Simulation summary

Sb in Ag at 240 °C and −0.8 GPa by PBEsol barriers and modes in the five-frequency model (remark: positive pressure is hydrostatic tension) -> log₁₀ D_solute (cm²/s) -17.99
In2CrGeO8 (Amm2) by PBE -> average volume per atom 13.9 Å^3/atom
tetragonal ErPt2Si2 (I4/mmm, #139) by r²SCAN -> average volume per atom 17.4 Å^3/atom
(Ge, Te) co-doped GaAs–21% GaP (10^20.2 cm⁻³ Ge, 10^18.8 cm⁻³ Te) annealed at 475 °C after growth at 1000 °C in 10^−1 bar of hydrogen at anion share 0 by r²SCAN -> log₁₀ of the hole density in cm⁻³ 20.15, log₁₀(solubility/cm⁻³) 20.35, supersaturation in energy terms -0.0759 eV
trigonal NaCu4S4(10-10) slab (P-3m1, #164) by PBE -> surface energy σ 0.35 J m-2
L10 PtZn (P4/mmm) by PBE -> mass per unit volume 14.82 g/cc, decomposition energy (negative if stable) -116 meV atom⁻¹, E_coh per atom 3.88 eV per atom, density of states at the Fermi energy 0.23 per eV per atom
tetragonal Li4ZnBeO4 (I-42m, #121) by r²SCAN -> average volume per atom 8.4 Å^3/atom
SrPtP (P213), (110) surface by RPBE (remark: on (110), nearest to P) -> activation barrier Ea for N2(ads) dissociation calculated with the RPBE functional 2.96 eV, transition-state energy ETS for dissociative adsorption of N2 with the RPBE functional 2.82 eV, E_ads(dissociated N2, adjacent fragments, RPBE) 0.84 eV
GdHoAl6 (P-6m2) by r²SCAN -> E_f -0.46 eV per atom
cubic Lu3InC (Pm-3m, #221) by r²SCAN -> E_f -0.71 eV per atom
Si: silicon with 3 Si added, structure d1f4e7 by PBEsol -> net change in energy since the start 0.35 eV
monoclinic ThO(TeO3) (P21/c, #14) by HSE06 -> theoretical energy band gap 5.24 eV
cubic CaNiH3(2 2 1) slab (Pm-3m, #221), NM calculation by r²SCAN+rVV10 -> surface energy σ 1.31 J m-2
CsCl-type RbCl by r²SCAN+rVV10 -> energy gain upon hole self-trapping 0.81 eV, self-trapped hole level depth 2.58 eV, hole polaron hopping barrier 0.24 eV
cubic YScPd2(1 1 0) slab (Fm-3m, #225) by r²SCAN+rVV10 -> E_vac − EF 3.39 eV
HF with trifluoroacetic acid, 200 °C, 10000 Pa by PBE-D3 (remark: the pressure is the additive's, beside 1,000 Pa of HF) -> saddle-point energy with the helper on the nitride surface -0.64 eV, additive-assisted fraction of nitride ER 0.99, log10 of the nitride etching rate in nm min⁻¹ 1.26, log₁₀ S (selectivity for nitride) 5.62